Calculations on Ti3CrAl2 [P-3m1] with r2SCAN yield a shear modulus of 72 GPa and a Young's modulus of 184 GPa.

With r2SCAN+rVV10, we obtain for SbSe₂ (102) [No. 36] a surface energy of 0.3 J/m².

With HSE06, we obtain for RbSbB₂O₆ [No. 31] a formation energy of -2.1 eV per atom.

With r2SCAN, we obtain for MnFeCo₂ [No. 225] a shear modulus of 125 GPa and a Young's modulus of 310 GPa.